Simulation summary

DFT (r2SCAN) gives Si substitution for W at the (103)[010] symmetric tilt GB in C11b-type WSi2 (substituting for W on the boundary plane, one antisite atom per 1.00 nm²) (remark: not checked against measurements) a solute binding energy relative to a substitutional site in bulk WSi2, negative if bound of -0.43 eV.